Relaxed structures from a DFT study of interstitial Co at the perfect 60° dislocation in Si (Fd-3m)

They can include metastable forms and reference structures, such as a clean host or a free molecule. Learned potentials proposed many of the starting structures, and made any amorphous part.

The defect in the dipole's cell (CoSi576, charge +3, net moment 0.3 μB), relaxed in r2SCAN:
577
Lattice="18.2425 -18.9558 -1.0481 21.6862 18.9558 0.6063 0 0 15.3992" pbc="T T T"
Si 23.826 -0.406 -0.189
Si 25.97 0.434 -0.205
Si 17.627 -2.756 -0.067
Si 19.83 -16.199 0.016
Si 22.113 -15.404 0.027
Si 20.052 -6.719 0.048
Si 22.264 -5.926 0.046
Si 15.473 -3.59 0.002
Si 22.105 -3.56 -0.039
Si 24.316 -2.743 -0.02
Si 15.486 -15.425 0.068
Si 15.644 -13.074 0.14
Si 22.28 -13.034 0.075
Si 24.552 -12.272 0.114
Si 17.85 -12.245 0.09
Si 17.896 -9.885 0.108
Si 24.598 -9.877 0.109
Si 20.107 -9.084 0.082
Si 13.5 -6.825 0.147
Si 26.843 -6.653 0.119
Si 15.644 -5.943 0.083
Si 29.093 -3.313 0.133
Si 11.297 -3.171 0.142
Si 13.543 -9.143 0.178
Si 26.853 -9.078 0.166
Si 29.095 -5.766 0.181
Si 11.343 -9.872 0.349
Si 31.531 -2.646 0.345
Si 10.891 -0.923 0.331
Si 32.225 -0.336 0.444
Si 9.127 -6.142 0.479
Si 38.776 -0.416 0.503
Si 34.492 0.401 0.514
Si 6.915 -6.793 0.607
Si 9.145 -3.856 0.595
Si 34.956 2.736 0.739
Si 4.992 -2.75 0.761
Si 30.809 3.828 0.892
Si 33.027 6.779 0.884
Si 5.43 -0.412 0.973
Si 7.705 0.31 1.041
Si 1.132 0.415 0.97
Si 30.818 6.116 1.004
Si 29.049 0.904 1.147
Si 8.403 2.62 1.136
Si 28.601 9.854 1.138
Si 28.649 3.153 1.328
Si 10.844 3.291 1.342
Si 10.843 5.744 1.296
Si 26.442 6.814 1.328
Si 13.087 9.057 1.312
Si 26.398 9.133 1.304
Si 24.299 13.069 1.347
Si 17.677 5.912 1.431
Si 24.298 5.932 1.394
Si 13.096 6.632 1.359
Si 19.889 6.709 1.43
Si 19.834 9.075 1.398
Si 15.343 9.859 1.371
Si 22.046 9.879 1.373
Si 22.092 12.241 1.393
Si 15.387 12.255 1.365
Si 17.658 13.028 1.403
Si 17.819 15.402 1.449
Si 24.457 15.421 1.424
Si 15.623 2.728 1.495
Si 22.315 2.745 1.54
Si 17.835 3.545 1.515
Si 24.47 3.578 1.471
Si 20.107 16.194 1.47
Si 13.975 -0.45 1.672
Si 20.538 -0.412 1.721
Si 27.185 -0.303 1.744
Si 16.116 0.391 1.66
Si 22.718 0.401 1.726
Si 18.758 -15.398 1.948
Si 18.753 -3.564 1.875
Si 25.543 -3.503 1.937
Si 14.374 -2.8 1.92
Si 20.942 -2.761 1.863
Si 16.522 -16.234 1.974
Si 18.935 -13.036 2.005
Si 21.173 -12.239 1.999
Si 21.224 -9.869 2.007
Si 16.8 -9.093 2.037
Si 23.462 -9.083 2.023
Si 16.739 -6.738 2.01
Si 23.422 -6.702 1.982
Si 18.926 -5.926 1.964
Si 25.656 -5.888 2.02
Si 12.36 -3.901 2.05
Si 27.785 -2.616 1.993
Si 14.58 -12.258 2.069
Si 14.616 -9.92 2.098
Si 27.976 -9.924 2.11
Si 30.228 -6.626 2.131
Si 12.435 -6.183 2.122
Si 32.516 -5.888 2.24
Si 10.237 -9.161 2.309
Si 32.633 -3.5 2.278
Si 34.977 -2.763 2.342
Si 31.166 0.698 2.269
Si 10.23 -6.86 2.371
Si 35.496 -0.43 2.432
Si 8.126 -2.948 2.549
Si 37.762 0.384 2.453
Si 5.866 -5.974 2.554
Si 5.943 -3.645 2.659
Si 33.956 3.614 2.673
Si 10.846 -0.89 2.777
Si 31.757 2.921 2.768
Si 34.062 5.946 2.779
Si 2.175 -0.395 2.9
Si 4.467 0.403 2.939
Si 8.566 -0.666 2.963
Si 4.958 2.741 3
Si 29.724 6.815 2.977
Si 29.702 9.12 3.041
Si 7.302 3.463 3.063
Si 7.424 5.855 3.095
Si 27.551 6.049 3.237
Si 9.711 6.597 3.198
Si 11.963 9.897 3.218
Si 25.308 9.933 3.222
Si 12.15 2.628 3.322
Si 14.287 5.877 3.304
Si 16.522 6.689 3.343
Si 23.193 6.726 3.317
Si 16.481 9.07 3.305
Si 23.135 9.083 3.293
Si 18.718 9.863 3.322
Si 18.767 12.236 3.329
Si 25.342 12.26 3.26
Si 21.008 13.033 3.328
Si 25.564 2.789 3.415
Si 14.399 3.495 3.384
Si 21.183 3.556 3.446
Si 27.651 3.726 3.352
Si 21.007 5.916 3.362
Si 21.181 15.396 3.389
Si 23.427 16.222 3.373
Si 12.692 0.311 3.502
Si 18.996 2.748 3.461
Si 17.22 -0.419 3.626
Si 19.388 0.4 3.618
Si 23.919 -0.395 3.673
Si 26.088 0.477 3.667
Si 15.483 -3.596 3.847
Si 22.108 -3.555 3.809
Si 17.635 -2.762 3.789
Si 24.325 -2.744 3.831
Si 19.823 -16.197 3.863
Si 15.465 -15.428 3.902
Si 22.106 -15.398 3.873
Si 22.277 -13.03 3.922
Si 17.845 -12.249 3.936
Si 20.106 -9.084 3.929
Si 20.052 -6.718 3.894
Si 15.643 -5.951 3.938
Si 22.266 -5.924 3.893
Si 11.218 -2.99 3.856
Si 15.636 -13.073 3.976
Si 24.549 -12.27 3.96
Si 17.893 -9.887 3.955
Si 24.596 -9.876 3.956
Si 26.851 -9.08 4.014
Si 13.513 -6.868 4.05
Si 26.839 -6.656 3.966
Si 29.088 -5.771 4.027
Si 29.076 -3.322 3.974
Si 13.547 -9.179 4.053
Si 11.343 -9.905 4.202
Si 31.497 -2.653 4.185
Si 32.049 -0.315 4.217
Si 9.135 -6.094 4.318
Si 34.385 0.41 4.311
Si 9.136 -3.797 4.42
Si 38.789 -0.425 4.373
Si 6.926 -6.769 4.452
Si 5.015 -2.751 4.626
Si 34.925 2.732 4.57
Si 33.021 6.739 4.739
Si 1.121 0.419 4.822
Si 30.818 3.77 4.776
Si 5.53 -0.424 4.862
Si 30.811 6.068 4.869
Si 7.874 0.29 4.978
Si 8.437 2.626 4.997
Si 28.606 9.874 4.99
Si 10.849 5.747 5.15
Si 26.427 6.86 5.125
Si 26.393 9.17 5.127
Si 10.86 3.298 5.201
Si 24.299 5.94 5.239
Si 13.1 6.634 5.21
Si 13.089 9.058 5.162
Si 19.834 9.075 5.249
Si 15.345 9.855 5.222
Si 22.047 9.879 5.225
Si 15.39 12.247 5.219
Si 22.093 12.243 5.247
Si 24.305 13.064 5.209
Si 15.613 2.727 5.342
Si 28.721 2.989 5.303
Si 24.46 3.584 5.328
Si 17.674 5.908 5.283
Si 19.888 6.707 5.283
Si 17.661 13.018 5.261
Si 17.825 15.388 5.314
Si 24.471 15.419 5.287
Si 20.108 16.187 5.326
Si 22.307 2.751 5.385
Si 17.832 3.539 5.365
Si 13.842 -0.497 5.495
Si 16.013 0.379 5.496
Si 22.714 0.406 5.542
Si 20.547 -0.413 5.552
Si 18.757 -3.568 5.727
Si 20.945 -2.761 5.712
Si 27.231 -0.337 5.655
Si 16.51 -16.227 5.813
Si 18.753 -15.399 5.794
Si 21.171 -12.241 5.849
Si 23.417 -6.707 5.833
Si 18.933 -5.927 5.814
Si 12.288 -3.736 5.812
Si 25.537 -3.515 5.79
Si 14.377 -2.804 5.757
Si 18.931 -13.037 5.854
Si 14.597 -12.272 5.922
Si 21.221 -9.871 5.856
Si 16.805 -9.092 5.886
Si 23.459 -9.088 5.872
Si 16.748 -6.737 5.86
Si 12.388 -6.06 5.937
Si 25.651 -5.897 5.871
Si 27.784 -2.652 5.852
Si 14.632 -9.945 5.957
Si 27.975 -9.921 5.959
Si 30.224 -6.625 5.979
Si 10.241 -9.146 6.145
Si 32.511 -5.885 6.083
Si 32.621 -3.496 6.122
Si 10.222 -6.842 6.207
Si 34.96 -2.764 6.191
Si 35.428 -0.422 6.238
Si 37.725 0.395 6.292
Si 31.372 0.623 6.253
Si 29.08 0.879 6.335
Si 5.882 -5.966 6.408
Si 8.187 -2.948 6.423
Si 5.986 -3.634 6.522
Si 34 3.609 6.545
Si 31.818 2.904 6.65
Si 34.08 5.941 6.636
Si 2.16 -0.392 6.735
Si 4.432 0.414 6.75
Si 4.955 2.746 6.84
Si 29.722 6.817 6.828
Si 8.768 -0.723 6.92
Si 7.301 3.477 6.902
Si 7.422 5.865 6.939
Si 29.71 9.125 6.887
Si 9.71 6.602 7.046
Si 27.583 3.898 7.117
Si 27.503 6.177 7.051
Si 23.14 9.083 7.144
Si 11.962 9.899 7.067
Si 25.325 9.908 7.085
Si 25.36 12.246 7.117
Si 12.153 2.596 7.181
Si 14.396 3.484 7.237
Si 14.283 5.869 7.156
Si 21.015 5.915 7.213
Si 16.518 6.684 7.194
Si 23.202 6.728 7.168
Si 16.479 9.065 7.156
Si 18.716 9.858 7.174
Si 18.766 12.229 7.185
Si 21.004 13.03 7.181
Si 21.175 15.393 7.244
Si 23.415 16.225 7.218
Si 18.999 2.747 7.311
Si 25.571 2.788 7.254
Si 21.187 3.552 7.3
Si 17.22 -0.414 7.443
Si 12.754 0.284 7.424
Si 23.813 -0.407 7.509
Si 19.401 0.399 7.45
Si 25.953 0.432 7.487
Si 17.627 -2.757 7.632
Si 19.826 -16.198 7.71
Si 22.11 -15.404 7.723
Si 20.052 -6.717 7.747
Si 22.264 -5.926 7.745
Si 15.473 -3.592 7.701
Si 22.104 -3.559 7.659
Si 24.314 -2.743 7.679
Si 15.509 -15.404 7.765
Si 15.652 -13.058 7.835
Si 22.278 -13.034 7.772
Si 24.551 -12.274 7.812
Si 17.856 -12.237 7.788
Si 17.899 -9.879 7.806
Si 24.596 -9.879 7.807
Si 20.109 -9.081 7.78
Si 13.5 -6.829 7.845
Si 26.838 -6.66 7.817
Si 15.644 -5.945 7.782
Si 29.083 -3.33 7.833
Si 11.297 -3.171 7.841
Si 13.543 -9.148 7.874
Si 26.85 -9.083 7.865
Si 29.088 -5.777 7.88
Si 11.343 -9.878 8.044
Si 10.892 -0.923 8.03
Si 31.512 -2.677 8.053
Si 9.127 -6.141 8.178
Si 32.174 -0.388 8.188
Si 38.773 -0.411 8.219
Si 34.49 0.419 8.201
Si 6.915 -6.792 8.308
Si 9.145 -3.856 8.295
Si 34.989 2.748 8.442
Si 4.993 -2.749 8.46
Si 30.835 3.779 8.631
Si 33.029 6.771 8.575
Si 5.433 -0.411 8.673
Si 7.706 0.31 8.741
Si 1.131 0.415 8.676
Si 28.959 0.943 8.75
Si 30.83 6.08 8.718
Si 8.403 2.62 8.835
Si 28.601 9.855 8.841
Si 28.645 3.187 9.031
Si 10.844 3.29 9.041
Si 10.842 5.742 8.995
Si 26.444 6.812 9.033
Si 13.086 9.055 9.011
Si 26.398 9.132 9.007
Si 24.3 13.067 9.048
Si 17.677 5.912 9.131
Si 24.298 5.932 9.095
Si 13.095 6.631 9.058
Si 19.889 6.708 9.13
Si 19.834 9.073 9.098
Si 15.342 9.855 9.07
Si 22.046 9.877 9.074
Si 15.386 12.249 9.066
Si 22.093 12.239 9.095
Si 17.656 13.023 9.11
Si 24.458 15.419 9.125
Si 15.623 2.727 9.194
Si 22.316 2.745 9.242
Si 17.835 3.545 9.214
Si 24.471 3.579 9.173
Si 17.817 15.396 9.166
Si 20.103 16.197 9.179
Si 13.975 -0.451 9.371
Si 20.539 -0.411 9.423
Si 27.163 -0.313 9.437
Si 16.117 0.391 9.36
Si 22.72 0.402 9.43
Si 18.773 -15.386 9.646
Si 18.754 -3.563 9.574
Si 25.54 -3.503 9.637
Si 14.375 -2.801 9.619
Si 20.943 -2.759 9.563
Si 16.538 -16.205 9.677
Si 18.941 -13.026 9.704
Si 21.178 -12.234 9.698
Si 21.227 -9.865 9.706
Si 16.802 -9.09 9.736
Si 23.463 -9.081 9.722
Si 16.74 -6.736 9.709
Si 23.422 -6.7 9.682
Si 18.927 -5.924 9.663
Si 25.655 -5.889 9.719
Si 12.36 -3.904 9.748
Si 27.782 -2.622 9.691
Si 14.585 -12.254 9.768
Si 14.617 -9.917 9.797
Si 27.973 -9.928 9.809
Si 30.221 -6.635 9.83
Si 12.437 -6.186 9.82
Si 32.511 -5.902 9.939
Si 10.239 -9.163 10.004
Si 32.622 -3.522 9.981
Si 34.956 -2.763 10.047
Si 30.937 0.597 9.988
Si 10.231 -6.862 10.068
Si 35.475 -0.429 10.139
Co 33.204 0.796 10.12
Si 8.127 -2.948 10.249
Si 37.746 0.425 10.152
Si 5.865 -5.971 10.252
Si 5.943 -3.643 10.359
Si 33.99 3.612 10.386
Si 10.847 -0.891 10.476
Si 31.808 2.817 10.492
Si 34.062 5.952 10.472
Si 2.18 -0.395 10.6
Si 4.47 0.403 10.639
Si 8.568 -0.666 10.663
Si 4.955 2.741 10.698
Si 29.728 6.808 10.675
Si 29.704 9.116 10.739
Si 7.3 3.462 10.762
Si 7.422 5.854 10.794
Si 27.556 6.041 10.942
Si 9.71 6.594 10.897
Si 11.96 9.892 10.918
Si 25.309 9.931 10.924
Si 12.149 2.627 11.021
Si 14.286 5.876 11.004
Si 16.521 6.689 11.043
Si 23.193 6.724 11.018
Si 16.481 9.069 11.005
Si 23.135 9.08 10.993
Si 18.718 9.859 11.022
Si 18.768 12.23 11.031
Si 25.343 12.258 10.961
Si 21.008 13.031 11.028
Si 25.567 2.79 11.117
Si 14.398 3.494 11.083
Si 21.183 3.555 11.147
Si 27.658 3.715 11.071
Si 21.007 5.915 11.062
Si 21.184 15.394 11.09
Si 23.429 16.222 11.073
Si 12.693 0.31 11.201
Si 18.995 2.748 11.161
Si 17.221 -0.419 11.327
Si 19.389 0.4 11.319
Si 23.929 -0.392 11.377
Si 26.1 0.482 11.376
Si 15.484 -3.596 11.546
Si 22.111 -3.551 11.509
Si 17.635 -2.762 11.489
Si 24.328 -2.741 11.533
Si 19.825 -16.195 11.564
Si 15.536 -15.36 11.616
Si 22.106 -15.398 11.574
Si 22.276 -13.03 11.623
Si 17.869 -12.221 11.638
Si 20.116 -9.072 11.629
Si 20.058 -6.709 11.594
Si 15.643 -5.951 11.638
Si 22.271 -5.918 11.593
Si 11.219 -2.992 11.555
Si 15.664 -13.023 11.681
Si 24.548 -12.271 11.66
Si 17.905 -9.867 11.656
Si 24.594 -9.878 11.656
Si 26.847 -9.085 11.714
Si 13.514 -6.868 11.749
Si 26.833 -6.663 11.666
Si 29.079 -5.784 11.726
Si 29.065 -3.341 11.672
Si 13.548 -9.179 11.753
Si 11.342 -9.903 11.899
Si 31.469 -2.675 11.873
Si 31.979 -0.349 11.853
Si 9.136 -6.096 12.016
Si 34.442 0.548 12.026
Si 6.925 -6.765 12.149
Si 9.137 -3.798 12.119
Si 38.78 -0.417 12.058
Si 5.016 -2.75 12.326
Si 35.02 2.831 12.3
Si 33.022 6.742 12.434
Si 1.117 0.421 12.514
Si 30.841 3.743 12.462
Si 5.532 -0.423 12.562
Si 30.818 6.05 12.559
Si 7.875 0.29 12.678
Si 8.435 2.626 12.697
Si 28.604 9.879 12.683
Si 10.848 5.747 12.85
Si 26.43 6.853 12.828
Si 26.395 9.164 12.828
Si 10.858 3.298 12.901
Si 24.299 5.938 12.939
Si 13.099 6.633 12.91
Si 13.087 9.056 12.863
Si 19.834 9.073 12.949
Si 15.343 9.853 12.923
Si 22.047 9.877 12.925
Si 15.388 12.245 12.92
Si 22.094 12.241 12.945
Si 24.305 13.064 12.908
Si 15.612 2.727 13.042
Si 28.744 2.965 13.016
Si 24.459 3.582 13.028
Si 17.673 5.908 12.983
Si 19.887 6.705 12.983
Si 17.659 13.016 12.957
Si 17.823 15.385 13.005
Si 24.473 15.419 12.986
Si 20.105 16.193 13.019
Si 22.307 2.75 13.085
Si 17.83 3.539 13.065
Si 13.842 -0.497 13.195
Si 16.012 0.379 13.196
Si 22.72 0.406 13.246
Si 20.552 -0.412 13.253
Si 18.759 -3.565 13.428
Si 20.946 -2.76 13.413
Si 27.26 -0.327 13.367
Si 16.525 -16.223 13.523
Si 18.763 -15.398 13.501
Si 23.419 -6.705 13.533
Si 18.936 -5.924 13.515
Si 12.288 -3.736 13.512
Si 25.54 -3.512 13.491
Si 14.377 -2.804 13.457
Si 18.935 -13.034 13.556
Si 14.603 -12.258 13.629
Si 21.174 -12.239 13.551
Si 21.223 -9.869 13.557
Si 16.809 -9.086 13.588
Si 23.461 -9.086 13.573
Si 16.75 -6.732 13.561
Si 12.388 -6.06 13.637
Si 25.653 -5.895 13.572
Si 27.788 -2.649 13.551
Si 14.635 -9.934 13.661
Si 27.975 -9.921 13.659
Si 30.224 -6.623 13.679
Si 10.242 -9.147 13.844
Si 32.51 -5.88 13.783
Si 32.619 -3.489 13.81
Si 10.222 -6.842 13.907
Si 34.957 -2.754 13.87
Si 35.422 -0.409 13.929
Si 31.398 0.634 13.901
Si 37.724 0.4 13.974
Si 5.882 -5.966 14.107
Si 8.187 -2.95 14.123
Si 29.113 0.865 14.1
Si 5.986 -3.634 14.222
Si 31.841 2.916 14.342
Si 34.015 3.65 14.251
Si 34.081 5.972 14.342
Si 2.159 -0.391 14.428
Si 4.431 0.414 14.448
Si 4.954 2.746 14.541
Si 29.719 6.826 14.507
Si 8.767 -0.724 14.62
Si 7.3 3.478 14.603
Si 7.421 5.865 14.64
Si 29.707 9.132 14.576
Si 9.71 6.602 14.746
Si 27.592 3.88 14.818
Si 27.509 6.163 14.753
Si 23.14 9.083 14.844
Si 11.962 9.9 14.768
Si 25.325 9.909 14.783
Si 25.36 12.247 14.815
Si 12.152 2.596 14.881
Si 14.395 3.485 14.937
Si 14.283 5.869 14.856
Si 21.015 5.914 14.913
Si 16.518 6.684 14.895
Si 23.202 6.727 14.867
Si 16.479 9.065 14.856
Si 18.715 9.857 14.872
Si 18.766 12.228 14.881
Si 21.004 13.03 14.876
Si 21.176 15.393 14.935
Si 23.415 16.226 14.914
Si 18.998 2.747 15.011
Si 25.572 2.785 14.952
Si 21.186 3.552 14.999
Si 17.219 -0.414 15.142
Si 12.753 0.284 15.124
Si 19.4 0.399 15.149
